{"compound": "O_i near the Al2O3/GaN(0001) interface", "system": "5.4 Å into the GaN from interface 2, the N face, (000-1), of GaN against Al2O3, bonded to 4 Ga at charge +2, bonded to 2 Ga + 1 N at charge 0", "method": "DFT (r2SCAN)", "remark": "one site in one model; shallow levels aren't counted; includes a wider rearrangement of the stack; the defect moves or rebonds away from this site", "stable charge with the Fermi level at the VBM of GaN [e]": 2, "stable charge with the Fermi level at the CBM of GaN [e]": 0.00}